Simulation summary

Mg8Rh4B (Fd-3m)
functional: DFT (r2SCAN)
√⟨u²⟩ per Cartesian component for Mg at 298 K: 0.104 angstrom
√⟨u²⟩ per Cartesian component for Rh at 298 K: 0.091 angstrom
√⟨u²⟩ per Cartesian component for B at 298 K: 0.102 angstrom

monoclinic triiron tetraselenide (#12)
functional: r2SCAN+rVV10
√⟨u²⟩ per Cartesian component for Fe at 298 K: 0.118 angstrom
√⟨u²⟩ per Cartesian component for Se at 298 K: 0.095 angstrom

ScMg2BiO6 (#146)
functional: DFT (r2SCAN)
√⟨u²⟩ per Cartesian component for Bi at 298 K: 0.055 angstrom
√⟨u²⟩ per Cartesian component for Mg at 298 K: 0.072 angstrom
√⟨u²⟩ per Cartesian component for Sc at 298 K: 0.064 angstrom
√⟨u²⟩ per Cartesian component for O at 298 K: 0.073 angstrom

Sc2CO (R-3m)
functional: DFT (r2SCAN)
√⟨u²⟩ per Cartesian component for Sc at 298 K: 0.059 angstrom
√⟨u²⟩ per Cartesian component for C at 298 K: 0.063 angstrom
√⟨u²⟩ per Cartesian component for O at 298 K: 0.074 angstrom

GdNaO2 (#141)
functional: DFT (r2SCAN)
√⟨u²⟩ per Cartesian component for Na at 298 K: 0.137 angstrom
√⟨u²⟩ per Cartesian component for Gd at 298 K: 0.068 angstrom
√⟨u²⟩ per Cartesian component for O at 298 K: 0.083 angstrom

LaRuSi2 (P21/m)
functional: DFT (r2SCAN)
√⟨u²⟩ per Cartesian component for La at 298 K: 0.072 angstrom
√⟨u²⟩ per Cartesian component for Ru at 298 K: 0.064 angstrom
√⟨u²⟩ per Cartesian component for Si at 298 K: 0.076 angstrom

RhSbS (P213)
functional: DFT (r2SCAN)
√⟨u²⟩ per Cartesian component for Rh at 298 K: 0.058 angstrom
√⟨u²⟩ per Cartesian component for Sb at 298 K: 0.062 angstrom
√⟨u²⟩ per Cartesian component for S at 298 K: 0.067 angstrom

gallium(III) oxide (#194)
functional: DFT (r2SCAN)
√⟨u²⟩ per Cartesian component for Ga at 298 K: 0.066 angstrom
√⟨u²⟩ per Cartesian component for O at 298 K: 0.071 angstrom

PtGeS4 (#12)
functional: r2SCAN+rVV10
√⟨u²⟩ per Cartesian component for Pt at 298 K: 0.066 angstrom
√⟨u²⟩ per Cartesian component for Ge at 298 K: 0.082 angstrom
√⟨u²⟩ per Cartesian component for S at 298 K: 0.081 angstrom

LiAlC2N4 (#60)
functional: DFT (r2SCAN)
√⟨u²⟩ per Cartesian component for Li at 298 K: 0.130 angstrom
√⟨u²⟩ per Cartesian component for Al at 298 K: 0.071 angstrom
√⟨u²⟩ per Cartesian component for C at 298 K: 0.077 angstrom
√⟨u²⟩ per Cartesian component for N at 298 K: 0.088 angstrom

Al2Ca4Si2O11 (#5)
functional: DFT (r2SCAN)
√⟨u²⟩ per Cartesian component for Ca at 298 K: 0.083 angstrom
√⟨u²⟩ per Cartesian component for Al at 298 K: 0.061 angstrom
√⟨u²⟩ per Cartesian component for Si at 298 K: 0.059 angstrom
√⟨u²⟩ per Cartesian component for O at 298 K: 0.085 angstrom

gallium antimonate (#14)
functional: DFT (r2SCAN)
√⟨u²⟩ per Cartesian component for Ga at 298 K: 0.062 angstrom
√⟨u²⟩ per Cartesian component for Sb at 298 K: 0.049 angstrom
√⟨u²⟩ per Cartesian component for O at 298 K: 0.070 angstrom

Ba3LaBiS6 (R-3c)
functional: r2SCAN+rVV10
√⟨u²⟩ per Cartesian component for Ba at 298 K: 0.104 angstrom
√⟨u²⟩ per Cartesian component for La at 298 K: 0.094 angstrom
√⟨u²⟩ per Cartesian component for Bi at 298 K: 0.090 angstrom
√⟨u²⟩ per Cartesian component for S at 298 K: 0.108 angstrom

chalcopyrite NaPN2 (#122)
functional: DFT (r2SCAN)
√⟨u²⟩ per Cartesian component for Na at 298 K: 0.106 angstrom
√⟨u²⟩ per Cartesian component for P at 298 K: 0.054 angstrom
√⟨u²⟩ per Cartesian component for N at 298 K: 0.072 angstrom

MgSi2B12 (Pnma)
functional: DFT (r2SCAN)
√⟨u²⟩ per Cartesian component for Mg at 298 K: 0.091 angstrom
√⟨u²⟩ per Cartesian component for Si at 298 K: 0.054 angstrom
√⟨u²⟩ per Cartesian component for B at 298 K: 0.060 angstrom

trirutile VTa2O6
functional: r2SCAN+U
√⟨u²⟩ per Cartesian component for Ta at 298 K: 0.067 angstrom
√⟨u²⟩ per Cartesian component for V at 298 K: 0.061 angstrom
√⟨u²⟩ per Cartesian component for O at 298 K: 0.074 angstrom